Simulation summary

| Compound | Symmetry | System | Theory | Remark | Result | observed |
|---|---|---|---|---|---|---|
| alpha-quartz SiO₂ | - | F interstitial defect paired with substitutional P on the Si site, charge +1, spin 1/2, about C1 symmetry | r2SCAN on HSE06 geometries | HSE06, which gave the structure, may spread the hole too far | net spin on all the F atoms 0.01 electrons; net spin on all the O atoms 1.00 electrons; net spin on all the P atoms 0.00 electrons; net spin on all the Si atoms -0.01 electrons | - |
| ZnF₂(OH)(H₂O)⁻ (aq) | - | tetrahedral, singlet | B3LYP-D4/C-PCM with no outer waters | - | bond length from Zn to F 1.921 Å; bond length from Zn to hydroxide 1.920 Å; bond length from Zn to water 2.146 Å | - |
| tetragonal (P42/nmc) Hf₀.₇₅Zr₀.₂₅O₂:La with La at a cation-site fraction of 6.25% and compensating V_O at an O-site fraction of 1.56% | - | stress-free, one quasi-random Hf23Zr7La2O63 cell | r2SCAN+rVV10 | not checked against measurements; the tetragonal cell is distorted, and is tetragonal only on average; the cell is held, and may deform if free; the atoms moved further after the cell was relaxed, which leaves some stress | mean optical permittivity 4.80 | - |
| the reaction HCHO* → CH2* + O* on Pt(111) | - | - | r2SCAN+rVV10//rev-vdW-DF2 | not checked against measurements | reaction energy (each species adsorbed separately) 0.08 eV | - |
| Sr2Au6Ga3 | R-3c | r2SCAN structure | r2SCAN + Boltzmann transport with a constant relaxation time | this method missed its lab check on Hall coefficients for a constant mean free path | ordinary weak-field Hall coefficient at 295 K (negative if electron-like) (field along a) -11.7 ×10⁻¹⁰ m³/C; ordinary weak-field Hall coefficient at 295 K (negative if electron-like) (field along c) -4.33 ×10⁻¹⁰ m³/C; ordinary weak-field Hall coefficient at 295 K (negative if electron-like) (averaged over directions) -9.25 ×10⁻¹⁰ m³/C | - |
| missing O atom with S added, near the boundary of amorphous HfO₂ on amorphous In₂O₃ | - | 0.6 Å into the amorphous In2O3 from interface 1 | r2SCAN | one site in one model; a lower structure may be missing; the passivant doesn't stay bonded at the defect; not checked against measurements | passivation reaction energy (negative if exothermic) exchanging atoms with orthorhombic S8 (Fermi level at mid-gap of amorphous In2O3) -0.19 eV; passivation reaction energy (negative if exothermic) from H2S, releasing H2 (Fermi level at mid-gap of amorphous In2O3) 0.09 eV | - |
| sliding α-In₂Se₃ vdW bilayer (outer cation planes fourfold coordinated, initial stacking AbBcA BaCcB, final stacking AbBcA CbAaC) | - | at +2% biaxial strain, sites lettered from the bottom, anions in capitals | optB86b-vdW | not checked against measurements; sensitive to the choice of valence shells | interlayer binding energy 20.35 meV/Å²; peak interlayer shear stress 400 MPa | - |
| reaction of the HF₂⁻ anion with In(OH)F(H₂O)–NHIn(OH)₂(H₂O) (model compound for InN) that cleaves the In–N linkage in water | - | 3 further explicit waters, etchant at 1 mol/L, a path on which the metal first binds the new group | ωB97M-V/SMD//B3LYP-D4 | this method missed its lab check; the change with temperature is unreliable; the metal has fewer neighbors than in many solids, so may react far more easily than its film; the metal may hold too few waters; ωB97M-V's barriers on metals are below measured ones; forms with a further bridge, which can be much lower, were left out | Gibbs energy barrier at 80 °C (largest rise from the reactants or any minimum reached first) 71.7 kJ/mol; log10 of the Eyring rate per bond in s⁻¹ (80 °C, 1 mol/L of etchant) 2.3 | - |
| amorphous phase of In-Ga-Zn-O with 2:1:1 cation stoichiometry | - | In atom (bonded to 5 O; 3.60 Å from the defect) at an O vacancy (charge 0; the missing O was bonded to 1 In, 1 Ga and 1 Zn; nearest metals Ga at 1.4 Å, In at 1.8 Å, Zn at 2.0 Å, In at 3.6 Å and In at 3.8 Å) | r2SCAN | not checked against measurements; a learned potential made the glass; with the core hole its sign may differ | initial-state In 1s binding-energy shift (relative to its element's mean in the defect-free film) -0.05 eV; initial-state In 1s binding-energy shift (relative to the same atom without the defect) 0.09 eV | - |
| atomic Si adsorbed on the Lu-terminated (010) facet of LuSi (structure type CrB) | - | ideal cut, lowest-energy termination | RPBE | not checked against measurements; this ideal face wouldn't be stable in equilibrium | effective formation energy (against the bulk, stoichiometric crystal at 300 °C) -0.45 eV | - |
| nitrogen on oxygen's site in a stack of monoclinic HfO₂(010) sandwiched between TiN(001) electrodes with 7.5 more oxygen atoms per nm² | - | 1.5 Å from the electrode's outer plane at interface 1, at a site bonded to 1 Hf + 1 Ti, 9.4×10¹³ per cm² | HSE06 | one site in one model; includes a wider rearrangement of the stack; only its sign was checked against measurements | shift of the electron barrier (positive if the effective work function rises) 0.03 eV | - |
| pair of neutral Sr and Pb atoms in vacuum | - | lowest electronic state found, classical scattering by the repulsive part of the potential, by centre-of-mass energy | scalar-relativistic ωB97M-V | not checked against measurements | momentum-transfer cross section (at 100 eV) 5.80 Å²; momentum-transfer cross section (at 300 eV) 3.62 Å²; momentum-transfer cross section (at 1000 eV) 2.05 Å²; momentum-transfer cross section (at 3000 eV) 1.12 Å² | - |
| clean monoclinic HfO₂(1̄11) | - | reaction Hf(NEtMe)4 → Hf(NEtMe)3* + NEtMe* (dissociative adsorption), 1.31 nm² cell | rev-vdW-DF2//r2SCAN+rVV10 | not checked against measurements; a more strongly bound state lies off this path | adsorption energy before reaction (negative if bound) -2.86 eV | - |
| Co | P63/mmc | - | rev-vdW-DF2 | - | cohesive energy 5.17 eV/atom | Co (hcp, P63/mmc): cohesive energy 4.39 eV per atom |
| amorphous phase of In-Ga-Zn-O with 2:2:1 cation stoichiometry | - | O atom (bonded to 1 In, 1 Ga and 1 Zn; 3.71 Å from the defect) at interstitial H (charge -1; as H on metal; nearest metals Zn at 1.6 Å, In at 2.1 Å, Ga at 2.7 Å, In at 2.8 Å and In at 3.3 Å) | r2SCAN | such values missed their lab check; a learned potential made the glass; usually not the lowest form at this charge; includes a lasting rearrangement of the glass | quadrupole coupling C_Q of ¹⁷O 6.18 MHz; field-gradient asymmetry η 0.35 | - |
| pair of neutral Ti and Lu atoms in vacuum | - | lowest electronic state found, relative to the separate atoms | scalar-relativistic ωB97M-V | not checked against measurements | interaction energy (0.3 Å apart) 8798.0 eV; interaction energy (0.35 Å apart) 5853.9 eV; interaction energy (0.4 Å apart) 3991.3 eV; interaction energy (0.45 Å apart) 2768.7 eV; interaction energy (0.5 Å apart) 1969.0 eV; interaction energy (0.6 Å apart) 1068.0 eV | - |
| a shorted capacitor of wurtzite AlN (0001) between Re(0001) electrodes | - | 8 cation planes thick, hcp Re strained to fit the film, abrupt single-domain model | TASK on r2SCAN+rVV10 geometries | the same calculation in r2SCAN+rVV10 missed its lab check; includes any change in the interface's bonding | change in the electron barrier on polarization switching (pointing away from the electrode minus toward it) -0.23 eV | - |
| Rh_W substitutional defect in amorphous Ta₄₀W₃₅Si₂₅ | - | mean over sites | RPBE on r2SCAN geometries | not checked against measurements; a learned potential made the glass; only 2 sites gave a value; sites were chosen for an easy hop of the host's atom | binding energy to a neighbouring W vacancy (positive if they attract) 0.19 eV; barrier to hop into a neighbouring W vacancy 1.10 eV; activation energy of the vacancy hop relative to W's own (barrier difference less binding) -0.52 eV | - |
| gas-phase dissociative electron attachment e⁻ + GaMe(NiPr2) → GaMe + NiPr2⁻ | - | - | PBE0-D3(BJ)//ωB97X-D3(BJ) | not checked against measurements | thermochemical threshold energy at 0 K 0.84 eV | - |
| gas-phase reaction SbEt → Sb + Et | - | - | PBE0-D3(BJ) | - | Sb-C distance to the leaving ligand in the reactant 2.175 Å; total Wiberg-Mayer bond order to the leaving ligand 0.97; relaxed force constant of the bond that breaks 188 N/m; Bader charge on the leaving ligand in the reactant -0.31 e; electronic dissociation energy to unrelaxed fragments 230 kJ/mol | - |
| atomic H adlayer on N/Ti-terminated TiN(100) | - | 1.07 nm² cell | rev-vdW-DF2 | - | work function (0.9 per nm²) 3.69 eV; mean Bader charge per adsorbate (0.9 per nm²) -0.50 e; work function (3.7 per nm²) 3.84 eV; mean Bader charge per adsorbate (3.7 per nm²) -0.06 e; work function (5.6 per nm²) 4.14 eV; mean Bader charge per adsorbate (5.6 per nm²) -0.05 e | - |
| bare Cu(111) | - | C atom (bonded to 3 H and N) of intact adsorbed MeNH2, coverage 1.14 per nm² | RPBE ΔSCF on r2SCAN+rVV10 geometries | not checked against measurements | core-level C 1s binding-energy shift (relative to C bonded to 3 H and N in gaseous MeNH2, after adding the adsorbate-free surface's work function) -0.97 eV | - |
| CH₃/Ir(111) | - | 1.03 nm² cell | RPBE//rev-vdW-DF2 | - | mean adsorption energy per adsorbate (negative if bound) (10.7 per nm²) -0.98 eV | - |
| amorphous phase of In-Ga-Zn-O with 1:3:2 cation stoichiometry | - | O atom (bonded to 3 Ga; 2.84 Å from the defect) at an O vacancy holding two H (charge +2; as one H on metal and a hydroxyl; the missing O was bonded to 2 Ga and 1 Zn; nearest metals Ga at 1.9 Å, Ga at 2.0 Å, Zn at 2.9 Å, Ga at 3.3 Å and Ga at 3.3 Å) | HSE06 on r2SCAN geometries | such values missed their lab check; a learned potential made the glass | quadrupole coupling C_Q of ¹⁷O 6.23 MHz | - |
| aqueous cleavage of the Si-O bond of Si(OH)2-O in the ring Si(OH)2O(Si(OH)2O)3 (a cluster model of SiO2) by HF | - | 3 further explicit waters, etchant at 1 mol/L, associative path | LC-ωPBE-D3(BJ)/SMD//B3LYP-D4 | this method missed its lab check; the change with temperature is unreliable | log10 of the Eyring rate per bond in s⁻¹ (80 °C, 1 mol/L of etchant) 2.9 | - |
| the gas-phase dissociative electron attachment e⁻ + GaMe2(NiPr2) → GaMe(NiPr2) + CH3⁻ | - | - | B2GP-PLYP-D3(BJ)//ωB97X-D3(BJ) | not checked against measurements | thermochemical threshold energy at 0 K 3.27 eV | - |
| HCOO/Ni(111) | - | 0.85 nm² cell | RPBE//rev-vdW-DF2 | not checked against measurements; a forced packing, past saturation | mean formation energy per adsorbate (10.6 per nm², against H2O(g), CH4(g) and H2(g)) 3.12 eV | - |
| the gas-phase reaction PtCl2(PMe3)2 → PtCl(PMe3)2 + Cl | - | - | PBE0-D3(BJ) | not checked against measurements | bond dissociation enthalpy at 298 K 386.1 kJ/mol; reaction entropy at 298 K and 1 bar 153 J/(mol K) | - |
| 5-atom Ta cluster on clean W₂N(001) in the tetragonal β-Mo₂N structure type | - | unreacted with the surface | r2SCAN+rVV10 | this method missed its lab check; rests on an intact structure that is metastable against reacting with the surface; the slab's magnetism may be an artefact; the surface is metastable, as it has a lower form | energy of the heaped or upright form less the flat-lying form 0.45 eV | - |
| wurtzite ZnO containing 33.3 at.% magnesium relative to total cations | - | (0001) film at +3% biaxial strain, one quasi-random Zn32Mg16O48 cell, uniform polarization reversal through the layered hexagonal structure | r2SCAN+rVV10 | - | volume per cation site (at the transition state) 21.64 Å³; c/a ratio (at the transition state) 1.346; computed band gap (at the transition state) 2.2 eV | - |
| gaseous SbOCl3⁺ | - | doublet, cation of: trichlorooxoantimony | ωB97X-D3(BJ) | - | Sb-O distance 1.924 Å; Sb-Cl distance (center to ligand) 2.217 Å; smallest Cl-Sb-Cl angle 110 degrees; largest Cl-Sb-Cl angle 112 degrees; smallest Cl-Sb-O angle 104 degrees; largest Cl-Sb-O angle 109 degrees | - |
| Si–O bond cleavage in SiF₃-OSi(OH)₃ (a cluster model of SiO₂) by H₂SO₄ in aqueous solution | - | 3 further explicit waters, etchant at 1 mol/L, its parts already together, associative path | ωB97M-V/C-PCM//B3LYP-D4 | this method missed its lab check; in ωB97M-V/SMD it lies below a neighboring minimum, so is no barrier from that side | Gibbs energy of the third transition state relative to the separated reactants (H transfer, 25 °C) 51.5 kJ/mol | - |